Relaxed structures from a DFT study of these cases:
- an As dangling bond (backed by two Ga and one As) with O in place of the As near the interface of Al2O3 on As-terminated GaAs(001)
- an As dangling bond (backed by two Ga and one As) near the interface of Al2O3 on As-terminated GaAs(001)

They can include metastable forms and reference structures, such as a clean host or a free molecule. Learned potentials proposed many of the starting structures, and made any amorphous part.

A periodic cell (Al56As55Ga48H3O79, charge -2), relaxed in r2SCAN:
241
Lattice="11.3358 0 0 0 11.3358 0 -0.0883 -0.3394 31.3893" pbc="T T T"
As 9.674 3.507 0.037
As 3.893 3.419 0.27
As 1.165 6.5 0.261
As 7.493 7.263 0.315
As 0.812 0.368 0.387
H 0.085 5.446 0.484
As 10.191 10.099 0.632
As 4.798 10.159 0.782
O 7.128 1.137 1.037
Ga 8.543 5.261 1.396
Ga 11.177 2.495 1.603
Ga 2.801 5.165 1.638
Ga 5.813 2.272 1.651
Ga -0.004 8.083 1.763
Ga 5.746 8.19 1.766
Ga 2.736 10.84 1.796
Ga 8.246 0.023 1.944
As 7.093 3.935 3.012
As 4.235 6.684 3.045
As 4.147 1.087 3.141
As 1.347 3.831 3.113
As 9.831 6.678 3.088
As 9.921 1.174 3.278
As 1.381 9.455 3.256
As 7.099 9.604 3.265
Ga 5.663 5.301 4.466
Ga 11.289 5.295 4.503
Ga 2.804 2.507 4.568
Ga 8.452 2.603 4.574
Ga 2.855 8.045 4.574
Ga 8.518 8.146 4.579
Ga 5.581 11.009 4.562
Ga 11.309 10.972 4.598
As 1.402 1.065 6.009
As 7.04 1.102 5.971
As 4.236 3.93 5.977
As 9.889 3.945 6.029
As 1.391 6.673 5.988
As 7.049 6.725 5.97
As 4.212 9.549 6
As 9.913 9.554 6.03
Ga 5.635 2.504 7.39
Ga 11.302 2.476 7.404
Ga 2.817 5.302 7.421
Ga 8.46 5.344 7.42
Ga 0.005 8.127 7.4
Ga 5.646 8.15 7.395
Ga 2.805 10.972 7.42
Ga 8.458 11 7.385
As 4.236 1.077 8.833
As 9.881 1.064 8.841
As 1.387 3.882 8.849
As 7.046 3.908 8.842
As 4.225 6.749 8.845
As 9.898 6.748 8.842
As 1.393 9.544 8.848
As 7.06 9.573 8.835
Ga 11.293 5.307 10.248
Ga 5.662 11.013 10.25
Ga 11.292 10.95 10.243
Ga 2.814 2.475 10.262
Ga 8.463 2.49 10.254
Ga 5.647 5.342 10.253
Ga 2.81 8.15 10.276
Ga 8.48 8.158 10.254
As 1.386 1.026 11.651
As 7.087 1.069 11.717
As 4.232 3.936 11.676
As 9.838 3.938 11.688
As 1.382 6.704 11.688
As 7.08 6.735 11.703
As 4.236 9.602 11.667
As 9.866 9.56 11.711
Ga 11.249 2.441 12.987
Ga 5.689 2.561 13.076
Ga 2.8 5.308 13.132
Ga 11.259 8.083 13.087
Ga 5.681 8.213 13.055
Ga 2.829 10.998 13.111
Ga 8.445 5.327 13.211
Ga 8.488 10.981 13.184
As 1.35 3.768 14.418
As 1.377 9.492 14.449
As 9.947 1.089 14.532
As 4.258 1.184 14.464
As 4.288 6.809 14.487
As 7.032 9.542 14.603
As 7.032 3.889 14.668
As 9.899 6.727 14.652
Ga 11.222 5.036 15.894
Ga 2.829 8.178 15.907
Ga 0.11 10.977 15.896
Ga 5.657 11.136 15.896
Ga 2.794 2.492 15.967
Ga 5.484 5.307 16.014
Ga 8.528 2.434 16.07
Ga 8.532 8.226 16.113
As 1.916 6.064 17.005
As 9.589 10.134 17.155
As 3.701 10.202 17.161
As 1.852 0.618 17.392
As 3.695 4.337 17.428
As 7.037 1.023 17.542
As 10.115 3.597 17.5
As 7.047 6.687 17.517
H 5.939 2.11 17.713
H 1.44 6.296 18.424
Al 8.697 5.21 18.612
Al 10.032 9.843 19.431
Al 4.236 10.266 19.516
O 9.734 6.111 19.719
Al 6.391 7.394 19.738
O 10.892 8.33 19.98
O 5.06 8.732 20.028
O 5.308 0.292 20.112
O 8.402 10.136 20.135
O 8.18 4.339 20.177
O 2.57 10.312 20.194
Al 7.265 0.128 20.318
O 2.723 1.986 20.297
O 2.228 7.489 20.252
Al 1.474 0.572 20.449
O 5.473 3.25 20.45
Al 1.183 9.075 20.413
O 0.062 10.655 20.422
O 5.121 6.259 20.469
O 8.248 1.606 20.58
Al 4.44 1.795 20.608
O 0.254 1.965 20.631
O 0.35 4.63 20.652
Al 3.936 7.556 20.726
Al 7.239 3.071 20.848
O 2.84 4.681 20.834
Al 1.545 5.909 20.818
O 7.74 7.747 20.811
Al 9.589 7.422 20.946
Al 1.529 3.266 20.983
Al 9.881 4.762 20.958
Al 4.591 4.702 21.17
Al 9.979 1.663 21.311
Al 7.864 9.234 21.894
O 9.686 3.27 22.092
O 7.208 10.923 22.144
O 9.729 6.059 22.204
O 9.601 8.905 22.168
O 1.056 9.052 22.188
O 1.768 0.625 22.316
O 4.403 1.695 22.376
Al 10.928 10.127 22.422
O 10.135 0.402 22.509
O 1.321 6.365 22.535
O 3.757 7.721 22.458
O 7.007 2.898 22.624
O 1.475 3.445 22.922
O 4.853 4.549 22.879
O 4.159 10.249 22.924
Al 2.065 7.911 23.046
Al 3.403 0.385 23.052
O 6.673 8.524 23.183
Al 4.932 8.812 23.292
Al 5.458 2.573 23.495
Al 8.569 3.062 23.455
Al 1.348 1.8 23.625
Al 7.521 0.217 23.785
Al 1.302 5.065 23.75
Al 9.528 5.941 23.94
O 11.218 10.348 24.21
O 8.641 1.545 24.258
O 6.023 0.93 24.409
O 8.481 4.514 24.389
O 2.754 1.125 24.526
O 8.739 7.405 24.472
Al 10.053 0.414 24.596
Al 4.6 5.052 24.62
O 2.761 5.61 24.613
O 8.663 10.408 24.584
O -0.034 1.803 24.655
O 11.092 5.391 24.679
O 2.06 8.5 24.687
Al 6.731 7.667 24.852
O 4.929 3.306 24.97
O 6.283 5.933 25.043
O 4.92 8.243 24.956
Al 9.106 8.884 25.384
Al 0.78 9.528 25.428
Al 3.48 9.011 25.844
Al 7.494 4.892 25.874
O 4.262 10.596 25.958
Al 5.622 0.362 26.061
Al 2.873 0.559 26.232
O 7.554 8.532 26.286
O 10.728 8.745 26.299
Al 2.744 6.018 26.424
O 1.924 10.355 26.408
O 10.291 0.503 26.514
Al -0.024 1.989 26.464
O 4.167 5.033 26.497
Al 10.815 5.148 26.546
O 8.971 5.65 26.618
O 1.724 1.899 26.817
Al 4.727 3.371 26.761
O 4.467 1.508 26.883
O 6.992 0.045 26.995
O 10.579 3.483 26.951
O 6.56 3.803 26.968
O 1.149 5.598 26.975
O 3.162 7.676 26.971
Al 7.684 8.434 28.025
Al 11.109 8.679 28.133
Al 10.311 0.313 28.296
O 3.723 3.156 28.429
Al 8.818 5.695 28.41
O 7.394 6.76 28.482
Al 1.773 2.395 28.568
O 10.551 5.543 28.619
O 9.398 8.606 28.617
Al 6.926 0.129 28.726
O 11.203 1.784 28.656
O 1.04 7.616 28.683
O 0.178 10.343 28.654
Al 6.819 3.57 28.763
Al 2.97 7.715 28.772
Al 4.441 1.4 28.856
O 8.483 4.05 28.877
Al 1.053 5.748 28.947
O 6.24 1.932 29.029
O 5.133 -0.24 29.074
O 2.641 0.889 29.067
Al 10.535 3.543 29.078
O 1.051 3.901 29.143
O 2.925 5.89 29.063
O 8.801 0.042 29.151
O 5.656 4.871 29.346
O 4.832 7.819 29.264
O 2.897 9.448 29.316
O 7.135 9.565 29.269
Al 1.719 10.754 29.581
Al 3.917 4.479 29.67
Al 6.076 6.584 29.739
Al 4.663 9.557 29.85
Al 8.815 9.743 29.985

A periodic cell (Al56As55Ga48H3O79, charge +1, net moment 1 μB), relaxed in r2SCAN:
241
Lattice="11.3358 0 0 0 11.3358 0 -0.0883 -0.3394 31.3893" pbc="T T T"
As 10.043 3.909 0.177
As 3.876 3.412 0.258
As 1.154 6.483 0.271
As 0.797 0.377 0.382
H 0.024 5.345 0.432
As 7.491 7.287 0.352
As 10.184 10.091 0.639
As 4.457 9.762 0.78
O 7.016 1.021 0.961
Ga 5.788 2.269 1.589
Ga 2.794 5.143 1.643
Ga 8.458 5.341 1.55
Ga 11.24 2.439 1.704
Ga 11.312 8.059 1.768
Ga 8.218 0.001 1.904
Ga 5.797 8.093 1.897
Ga 2.633 10.909 1.901
As 7.056 3.885 3.018
As 4.18 1.068 3.128
As 1.363 3.824 3.149
As 4.202 6.645 3.088
As 9.831 6.687 3.141
As 9.861 1.157 3.271
As 1.339 9.425 3.286
As 7.083 9.632 3.285
Ga 5.634 5.259 4.498
Ga 11.278 5.273 4.545
Ga 2.798 2.466 4.584
Ga 8.432 2.593 4.603
Ga 2.84 8.035 4.609
Ga 8.488 8.139 4.61
Ga 5.563 10.998 4.608
Ga 11.263 10.952 4.609
As 1.378 1.037 5.998
As 7.025 1.094 5.987
As 4.222 3.888 5.987
As 9.871 3.929 6.041
As 1.376 6.658 6
As 7.022 6.702 5.969
As 4.193 9.535 6.014
As 9.881 9.544 6.044
Ga 5.622 2.485 7.417
Ga 11.291 2.458 7.409
Ga 2.8 5.278 7.429
Ga 8.442 5.333 7.431
Ga -0.017 8.111 7.413
Ga 5.627 8.13 7.405
Ga 2.78 10.957 7.431
Ga 8.438 10.99 7.405
As 4.213 1.06 8.834
As 9.87 1.05 8.836
As 1.371 3.864 8.846
As 7.032 3.897 8.845
As 4.207 6.727 8.837
As 9.88 6.729 8.844
As 1.374 9.528 8.847
As 7.042 9.554 8.83
Ga 8.453 2.475 10.247
Ga 8.462 8.141 10.25
Ga 11.279 10.94 10.24
Ga 5.648 10.996 10.243
Ga 2.8 2.466 10.263
Ga 5.629 5.329 10.252
Ga 11.279 5.286 10.251
Ga 2.796 8.132 10.273
As 1.376 1.011 11.64
As 7.07 1.058 11.701
As 4.217 3.925 11.666
As 9.828 3.907 11.686
As 1.369 6.69 11.678
As 7.068 6.718 11.691
As 9.852 9.546 11.693
As 4.235 9.582 11.656
Ga 11.253 2.423 12.989
Ga 5.67 8.186 13.049
Ga 5.678 2.553 13.061
Ga 2.788 5.299 13.122
Ga 11.244 8.077 13.066
Ga 2.839 10.996 13.084
Ga 8.423 5.298 13.186
Ga 8.474 10.961 13.153
As 4.239 1.189 14.444
As 1.336 3.769 14.407
As 1.389 9.482 14.403
As 9.899 1.078 14.522
As 4.272 6.801 14.476
As 9.886 6.699 14.608
As 7.005 9.563 14.589
As 7.012 3.883 14.653
Ga 0.18 11.056 15.799
Ga 2.785 2.506 15.949
Ga 11.208 5.032 15.887
Ga 2.822 8.18 15.897
Ga 5.622 11.15 15.887
Ga 5.457 5.295 16.001
Ga 8.428 8.128 16.026
Ga 8.515 2.455 16.056
As 1.897 6.073 16.992
As 9.958 9.718 17.083
As 3.689 10.203 17.153
As 1.851 0.63 17.375
As 3.667 4.346 17.423
As 7.074 0.985 17.499
As 10.114 3.587 17.489
As 7.022 6.661 17.511
H 6.048 2.094 17.753
H 1.421 6.316 18.409
Al 8.702 5.207 18.599
Al 10.052 9.866 19.46
Al 4.248 10.276 19.51
O 9.736 6.124 19.695
Al 6.39 7.409 19.733
O 10.905 8.345 19.972
O 5.065 8.741 20.02
O 5.333 0.302 20.097
O 8.425 10.174 20.056
O 8.189 4.346 20.163
O 2.237 7.503 20.243
O 2.583 10.332 20.19
Al 7.276 0.128 20.328
O 2.734 1.989 20.288
O 5.48 3.257 20.437
Al 1.202 9.087 20.411
O 0.077 10.673 20.404
Al 1.489 0.584 20.464
O 5.133 6.268 20.468
O 8.249 1.612 20.571
Al 4.452 1.8 20.605
O 0.266 1.973 20.63
O 0.357 4.643 20.636
Al 3.943 7.563 20.724
Al 7.246 3.081 20.838
O 2.847 4.693 20.824
Al 1.552 5.921 20.806
O 7.745 7.776 20.794
Al 9.889 4.772 20.941
Al 9.595 7.433 20.922
Al 1.538 3.28 20.966
Al 4.598 4.708 21.16
Al 9.988 1.674 21.305
Al 7.86 9.212 21.928
O 9.693 3.282 22.08
O 9.606 8.921 22.147
O 7.231 10.908 22.133
O 9.734 6.076 22.182
O 1.064 9.07 22.185
O 1.782 0.629 22.322
O 4.416 1.698 22.372
Al 10.935 10.132 22.429
O 10.147 0.409 22.506
O 1.326 6.381 22.523
O 3.763 7.728 22.457
O 7.015 2.907 22.614
O 1.486 3.455 22.91
O 4.857 4.535 22.874
O 4.17 10.256 22.945
Al 2.071 7.924 23.043
Al 3.418 0.395 23.059
O 6.677 8.517 23.195
Al 4.934 8.812 23.297
Al 8.577 3.073 23.44
Al 5.46 2.604 23.479
Al 1.362 1.814 23.614
Al 1.316 5.075 23.724
Al 7.524 0.228 23.775
Al 9.537 5.958 23.912
O 8.647 1.555 24.248
O 11.212 10.348 24.219
O 6.031 0.934 24.409
O 8.497 4.528 24.377
O 2.764 1.144 24.532
O 8.755 7.415 24.476
Al 10.055 0.424 24.58
O -0.025 1.813 24.643
Al 4.608 5.06 24.61
O 2.771 5.621 24.6
O 8.66 10.418 24.587
O 11.103 5.402 24.661
O 2.067 8.504 24.692
Al 6.731 7.677 24.863
O 4.961 3.321 24.975
O 6.287 5.943 25.039
O 4.926 8.255 24.967
Al 9.115 8.895 25.387
Al 0.787 9.533 25.43
Al 7.505 4.904 25.849
Al 3.488 9.025 25.845
O 4.269 10.61 25.988
Al 5.635 0.376 26.06
Al 2.88 0.566 26.231
O 7.565 8.53 26.3
O 10.736 8.757 26.314
Al -0.011 2 26.432
Al 2.75 6.046 26.394
O 1.926 10.364 26.416
O 10.293 0.531 26.52
O 4.163 5.046 26.499
Al 10.832 5.174 26.498
O 8.982 5.641 26.622
O 1.722 1.899 26.832
Al 4.742 3.391 26.756
O 4.485 1.525 26.901
O 6.983 0.047 27.026
O 10.618 3.507 26.956
O 6.582 3.836 26.976
O 1.154 5.638 26.972
O 3.175 7.692 26.983
Al 7.695 8.447 28.037
Al 11.119 8.704 28.138
Al 10.313 0.338 28.296
O 3.732 3.178 28.436
Al 8.836 5.685 28.403
O 7.437 6.769 28.528
Al 1.789 2.414 28.569
O 10.562 5.551 28.634
O 9.403 8.651 28.63
Al 6.942 0.18 28.748
O 11.179 1.812 28.7
Al 6.845 3.593 28.75
O 1.052 7.644 28.708
O 0.188 10.371 28.668
Al 2.984 7.733 28.777
Al 4.454 1.438 28.859
O 8.534 4.024 28.911
Al 1.067 5.769 28.925
O 6.265 1.968 29.043
Al 10.556 3.572 28.952
O 2.654 0.911 29.08
O 1.061 3.922 29.129
O 2.935 5.917 29.102
O 5.164 -0.182 29.172
O 8.803 0.074 29.177
O 4.865 7.83 29.281
O 2.947 9.472 29.333
O 7.12 9.568 29.3
O 5.682 4.881 29.367
Al 1.744 10.769 29.557
Al 3.933 4.5 29.668
Al 6.1 6.587 29.755
Al 4.743 9.572 29.814
Al 8.818 9.771 29.987

A periodic cell (Al56As55Ga48H3O79), relaxed in r2SCAN:
241
Lattice="11.3358 0 0 0 11.3358 0 -0.0883 -0.3394 31.3893" pbc="T T T"
As 10.224 4.123 0.16
As 3.872 3.538 0.333
H 11.314 5.17 0.322
As 7.463 7.355 0.325
As 0.831 0.436 0.385
As 2.19 7.495 0.373
As 10.229 10.154 0.652
As 3.951 9.27 0.801
O 7.109 1.156 0.931
Ga 5.867 2.384 1.573
Ga 8.55 5.485 1.553
Ga 0.019 2.562 1.693
Ga 3.045 5.449 1.683
Ga 0.258 8.281 1.81
Ga 8.296 0.12 1.882
Ga 5.816 8.164 1.942
Ga 2.667 10.997 1.964
As 7.15 4.005 3.016
As 4.265 1.156 3.091
As 1.482 4.031 3.067
As 10.012 6.831 3.056
As 7.125 9.753 3.231
As 9.946 1.286 3.253
As 4.381 6.732 3.296
As 1.396 9.63 3.462
Ga 2.885 2.614 4.516
Ga 0.032 5.381 4.531
Ga 8.597 8.268 4.531
Ga 8.515 2.701 4.6
Ga 5.796 5.321 4.617
Ga 5.637 11.104 4.609
Ga 2.923 8.165 4.688
Ga 11.297 11.138 4.703
As 1.472 1.212 6.005
As 7.1 1.198 5.986
As 4.302 3.959 6.011
As 9.955 4.042 6.035
As 1.441 6.757 6.02
As 7.177 6.829 5.982
As 4.29 9.659 6.054
As 9.919 9.659 6.054
Ga 0.03 2.584 7.433
Ga 5.691 2.559 7.444
Ga 2.87 5.365 7.442
Ga 0.033 8.214 7.418
Ga 5.728 8.228 7.421
Ga 2.849 11.084 7.442
Ga 8.483 11.087 7.433
Ga 8.545 5.436 7.458
As 9.936 1.15 8.84
As 7.105 3.991 8.844
As 4.286 6.817 8.835
As 1.434 9.632 8.835
As 4.281 1.149 8.865
As 1.44 3.967 8.875
As 9.958 6.831 8.871
As 7.105 9.649 8.866
Ga 2.854 2.546 10.291
Ga 8.509 2.562 10.265
Ga 0.007 5.381 10.28
Ga 5.692 5.406 10.265
Ga 2.85 8.219 10.266
Ga 8.521 8.223 10.281
Ga -0.006 11.02 10.253
Ga 5.692 11.072 10.284
As 1.421 1.087 11.654
As 7.128 1.132 11.716
As 4.274 4.001 11.68
As 9.879 4.002 11.694
As 1.431 6.776 11.691
As 7.117 6.794 11.709
As 9.908 9.624 11.713
As 4.263 9.656 11.672
Ga 11.276 2.49 12.994
Ga 5.719 2.611 13.081
Ga 2.833 5.363 13.138
Ga 11.289 8.137 13.09
Ga 5.705 8.26 13.059
Ga 2.85 11.048 13.119
Ga 8.472 5.377 13.221
Ga 8.516 11.03 13.187
As 1.382 3.814 14.41
As 1.399 9.538 14.445
As 9.973 1.129 14.527
As 4.281 1.231 14.459
As 4.315 6.855 14.484
As 9.927 6.774 14.648
As 7.056 9.588 14.595
As 7.058 3.931 14.665
Ga 5.675 -0.162 15.887
Ga 11.241 5.071 15.884
Ga 2.845 8.214 15.897
Ga 0.127 11.011 15.896
Ga 2.813 2.529 15.969
Ga 5.5 5.343 16.005
Ga 8.542 2.458 16.064
Ga 8.549 8.263 16.108
As 1.93 6.1 16.988
As 3.717 10.226 17.138
As 9.595 10.176 17.145
As 1.868 0.641 17.386
As 3.71 4.378 17.422
As 7.039 1.058 17.535
As 10.146 3.607 17.476
As 7.056 6.701 17.496
H 5.939 2.143 17.7
H 1.446 6.334 18.403
Al 8.683 5.184 18.57
Al 10.014 9.812 19.411
Al 4.218 10.217 19.492
O 9.711 6.076 19.687
Al 6.365 7.352 19.721
O 10.867 8.296 19.962
O 5.03 8.683 20.016
O 5.296 0.236 20.098
O 8.163 4.283 20.13
O 8.38 10.082 20.121
O 2.207 7.449 20.247
O 2.548 10.269 20.174
Al 7.244 0.074 20.301
O 2.705 1.941 20.293
Al 1.456 0.526 20.429
O 5.448 3.193 20.428
Al 1.162 9.031 20.399
O 0.036 10.614 20.426
O 5.105 6.208 20.464
O 8.234 1.547 20.57
Al 4.422 1.735 20.591
O 0.234 1.916 20.617
O 0.325 4.584 20.629
Al 3.916 7.503 20.719
Al 7.22 3.015 20.804
O 2.812 4.639 20.82
Al 1.516 5.867 20.788
O 7.706 7.699 20.806
Al 9.854 4.712 20.91
Al 9.558 7.383 20.911
Al 1.506 3.221 20.952
Al 4.566 4.644 21.138
Al 9.96 1.609 21.291
Al 7.833 9.178 21.884
O 9.662 3.222 22.067
O 7.174 10.865 22.131
O 9.684 6.011 22.155
O 9.571 8.852 22.162
O 1.037 9.01 22.177
O 1.743 0.567 22.304
O 4.386 1.617 22.362
Al 10.901 10.074 22.393
O 10.111 0.355 22.509
O 1.285 6.323 22.509
O 3.735 7.657 22.456
O 6.978 2.83 22.588
O 1.447 3.387 22.9
O 4.819 4.449 22.857
Al 3.371 0.329 23.045
Al 2.039 7.863 23.028
O 4.099 10.177 22.985
O 6.64 8.47 23.197
Al 4.897 8.745 23.302
Al 8.536 2.998 23.413
Al 5.423 2.539 23.455
Al 1.316 1.744 23.595
Al 1.272 5.009 23.695
Al 7.475 0.162 23.767
Al 9.463 5.886 23.867
O 8.602 1.492 24.244
O 11.164 10.273 24.198
O 5.99 0.855 24.428
O 8.433 4.453 24.352
Al 10.01 0.35 24.547
O 2.72 1.08 24.522
O 8.696 7.332 24.472
O -0.064 1.734 24.636
Al 4.56 4.977 24.588
O 11.027 5.307 24.6
O 2.735 5.549 24.572
O 8.611 10.357 24.587
O 2.019 8.416 24.691
Al 6.69 7.605 24.853
O 4.926 3.24 24.962
O 6.23 5.867 25.026
O 4.88 8.174 24.973
Al 9.065 8.826 25.363
Al 0.735 9.455 25.405
Al 7.436 4.813 25.824
Al 3.436 8.933 25.854
O 4.206 10.523 26
Al 5.584 0.276 26.065
Al 2.824 0.48 26.21
O 7.529 8.455 26.298
O 10.681 8.684 26.297
Al -0.06 1.906 26.421
Al 10.733 5.058 26.401
Al 2.716 5.977 26.365
O 1.853 10.299 26.4
O 10.237 0.451 26.518
O 4.107 4.95 26.479
O 8.914 5.539 26.601
Al 4.693 3.299 26.741
O 1.672 1.816 26.83
O 1.076 5.533 26.84
O 4.435 1.433 26.905
O 10.556 3.413 26.93
O 6.528 3.747 26.97
O 3.095 7.611 27.001
O 6.881 -0.081 27.087
Al 7.658 8.387 28.038
Al 11.06 8.631 28.115
Al 10.245 0.262 28.295
O 3.691 3.088 28.444
Al 8.775 5.599 28.381
O 7.39 6.701 28.519
Al 1.754 2.344 28.553
O 10.507 5.461 28.601
O 9.365 8.567 28.64
O 11.117 1.739 28.702
Al 6.784 3.505 28.746
Al 1.007 5.64 28.675
O 0.942 7.5 28.664
O 0.125 10.295 28.668
Al 6.878 0.047 28.811
Al 2.862 7.628 28.833
Al 4.414 1.335 28.857
Al 10.492 3.495 28.936
O 8.476 3.937 28.908
O 6.203 1.874 29.046
O 2.826 5.777 28.975
O 2.612 0.856 29.097
O 1.005 3.856 29.078
O 8.754 -0.009 29.201
O 2.833 9.42 29.244
O 5.095 -0.282 29.324
O 5.637 4.825 29.348
O 4.767 7.744 29.302
O 7.1 9.488 29.319
Al 3.881 4.442 29.638
Al 1.668 10.725 29.552
Al 6.049 6.536 29.753
Al 4.544 9.463 29.889
Al 8.794 9.674 30.021

A periodic cell (Al56As55Ga48H3O79, charge +1, net moment 1 μB), relaxed in HSE06:
241
Lattice="11.3358 0 0 0 11.3358 0 -0.0883 -0.3394 31.3893" pbc="T T T"
As 9.636 3.45 0.011
As 3.581 3.541 0.221
As 1.144 6.527 0.28
As 7.539 7.276 0.34
As 0.833 0.364 0.369
H 0.064 5.463 0.46
As 10.336 9.977 0.509
As 4.144 9.334 0.979
Ga 8.563 5.228 1.358
Ga 11.144 2.479 1.598
Ga 2.643 5.227 1.745
Ga 5.198 2.861 1.851
Ga 5.813 7.821 1.928
Ga 0.002 7.975 1.855
Ga 2.522 10.887 1.983
Ga 8.769 10.739 2.224
As 7.056 3.929 3.014
As 4.115 1.049 3.142
As 9.768 6.609 3.123
As 1.262 3.782 3.165
As 4.16 6.553 3.213
As 9.923 1.149 3.325
As 6.985 9.529 3.282
As 1.267 9.404 3.388
Ga 2.698 2.438 4.628
Ga 8.341 2.502 4.616
Ga 5.606 5.191 4.622
Ga 11.213 5.236 4.583
Ga 8.444 8.038 4.646
Ga 5.55 11.007 4.642
Ga 2.8 8.009 4.689
Ga 11.235 10.921 4.753
As 6.986 1.05 6.046
As 4.16 3.816 6.043
As 9.796 3.87 6.043
As 1.325 6.61 6.039
As 6.982 6.659 6.043
As 4.174 9.525 6.036
As 1.349 1.011 6.09
As 9.807 9.481 6.088
Ga 5.569 2.44 7.489
Ga 11.228 2.437 7.467
Ga 2.753 5.241 7.487
Ga 8.411 5.276 7.492
Ga 5.59 8.112 7.468
Ga 11.274 8.066 7.464
Ga 2.766 10.924 7.505
Ga 8.397 10.935 7.481
As 4.184 1.019 8.904
As 9.828 1.014 8.885
As 1.324 3.832 8.892
As 6.991 3.856 8.89
As 4.167 6.697 8.874
As 9.843 6.688 8.886
As 1.335 9.49 8.879
As 6.998 9.52 8.899
Ga 2.76 2.434 10.325
Ga 8.415 2.445 10.314
Ga 5.599 5.303 10.305
Ga 11.247 5.264 10.309
Ga 2.756 8.101 10.324
Ga 8.436 8.105 10.315
Ga 11.25 10.905 10.297
Ga 5.613 10.965 10.331
As 1.341 0.981 11.69
As 4.186 3.897 11.706
As 9.79 3.899 11.724
As 1.34 6.66 11.724
As 7.036 6.688 11.74
As 9.825 9.518 11.743
As 4.179 9.552 11.705
As 7.046 1.026 11.759
Ga 11.21 2.409 13.023
Ga 5.652 2.531 13.114
Ga 11.223 8.046 13.124
Ga 5.643 8.177 13.091
Ga 2.768 5.273 13.177
Ga 8.456 10.945 13.23
Ga 2.788 10.961 13.162
Ga 8.406 5.289 13.261
As 1.322 3.731 14.44
As 4.224 1.151 14.489
As 4.257 6.774 14.51
As 1.34 9.451 14.479
As 9.918 1.058 14.558
As 7.002 9.505 14.622
As 6.999 3.849 14.7
As 9.869 6.693 14.676
Ga 11.198 5.006 15.913
Ga 2.801 8.141 15.931
Ga 0.076 10.94 15.92
Ga 5.632 11.101 15.912
Ga 2.766 2.463 15.993
Ga 5.461 5.28 16.037
Ga 8.51 2.403 16.105
Ga 8.511 8.198 16.134
As 1.903 6.026 17.009
As 9.514 10.151 17.146
As 3.665 10.18 17.154
As 1.832 0.578 17.4
As 3.666 4.314 17.436
As 10.109 3.565 17.518
As 7.034 6.665 17.504
As 7.012 0.995 17.555
H 5.915 2.082 17.729
H 1.431 6.278 18.426
Al 8.705 5.216 18.587
Al 10.047 9.858 19.409
Al 4.247 10.274 19.494
O 9.751 6.131 19.674
Al 6.407 7.408 19.72
O 10.917 8.351 19.944
O 5.079 8.746 20.003
O 5.31 0.302 20.088
O 8.424 10.158 20.122
O 8.202 4.364 20.154
O 2.252 7.509 20.227
O 2.585 10.324 20.177
Al 7.282 0.152 20.267
O 2.741 2.004 20.251
Al 1.495 0.586 20.401
O 5.496 3.265 20.413
O 5.14 6.275 20.448
Al 1.204 9.091 20.39
O 0.073 10.67 20.411
O 8.273 1.625 20.551
Al 4.456 1.814 20.563
O 0.278 1.98 20.601
O 0.378 4.653 20.612
Al 3.957 7.571 20.698
Al 7.264 3.09 20.805
O 2.862 4.698 20.8
Al 1.572 5.928 20.778
O 7.763 7.771 20.776
Al 1.552 3.285 20.925
Al 9.908 4.782 20.908
Al 9.608 7.442 20.899
Al 4.611 4.713 21.123
Al 10.002 1.685 21.275
Al 7.897 9.27 21.838
O 9.716 3.295 22.052
O 9.625 8.926 22.133
O 7.223 10.948 22.105
O 9.765 6.082 22.155
O 1.079 9.073 22.165
O 1.8 0.642 22.274
O 4.419 1.73 22.334
O 3.795 7.75 22.432
Al 10.951 10.146 22.367
O 10.168 0.431 22.491
O 1.36 6.394 22.496
O 7.033 2.943 22.58
O 4.87 4.55 22.84
O 1.506 3.468 22.873
Al 3.431 0.421 23.01
Al 2.102 7.941 23.004
O 4.155 10.268 22.975
O 6.711 8.553 23.155
Al 4.971 8.839 23.257
Al 5.471 2.647 23.424
Al 8.591 3.097 23.399
Al 1.373 1.825 23.546
Al 7.541 0.263 23.728
Al 1.348 5.082 23.676
Al 9.571 5.966 23.877
O 8.667 1.584 24.214
O 11.224 10.354 24.178
O 6.04 0.977 24.337
O 8.528 4.543 24.355
Al 10.074 0.443 24.501
O 2.769 1.173 24.482
O 8.795 7.421 24.453
O 8.686 10.455 24.546
O -0.001 1.829 24.593
Al 4.639 5.093 24.568
O 11.136 5.389 24.626
O 2.793 5.633 24.568
O 2.094 8.507 24.663
Al 6.777 7.706 24.802
O 5.017 3.369 24.939
O 4.966 8.282 24.932
O 6.323 5.975 25.009
Al 9.161 8.929 25.312
Al 0.818 9.552 25.376
Al 7.538 4.933 25.816
Al 3.523 9.052 25.787
Al 5.648 0.423 25.973
O 4.291 10.646 25.95
Al 2.895 0.581 26.161
O 7.618 8.557 26.25
Al 2.769 6.089 26.343
O 10.771 8.79 26.281
Al 0.028 2.02 26.36
Al 10.869 5.147 26.444
O 1.955 10.379 26.37
O 10.347 0.566 26.508
O 4.175 5.082 26.467
O 9.043 5.64 26.597
Al 4.779 3.44 26.707
O 4.499 1.576 26.815
O 1.744 1.892 26.819
O 7.056 0.156 26.872
O 1.17 5.674 26.942
O 10.689 3.502 26.971
O 6.596 3.893 26.96
O 3.208 7.729 26.954
Al 7.762 8.438 27.969
Al 11.167 8.737 28.088
Al 10.383 0.374 28.269
O 3.82 3.2 28.415
Al 8.889 5.679 28.37
O 7.499 6.781 28.508
Al 6.997 0.238 28.578
Al 1.76 2.392 28.556
O 9.453 8.673 28.603
Al 4.497 1.448 28.713
Al 6.855 3.625 28.726
O 10.599 5.548 28.682
O 1.089 7.677 28.685
Al 3.032 7.771 28.75
O 0.243 10.39 28.664
O -0.078 1.815 28.758
O 5.222 -0.169 28.893
O 8.526 4.06 28.878
Al 1.098 5.793 28.855
O 6.296 1.982 29.002
Al 10.61 3.585 29.046
O 8.836 0.088 29.103
O 2.713 0.942 29.078
O 1.131 3.946 29.127
O 2.954 5.962 29.076
O 7.148 9.585 29.192
O 4.923 7.848 29.256
O 3.042 9.494 29.35
O 5.698 4.905 29.396
Al 1.823 10.777 29.528
Al 3.939 4.548 29.604
Al 6.153 6.612 29.722
Al 4.906 9.625 29.66
Al 8.826 9.802 29.902
O 5.073 9.988 31.341
